Simulation summary

1. AuGaTe2 (R3m), (11-20) surface, 6.7 Å film: PBEsol surface energy 0.23 J/m²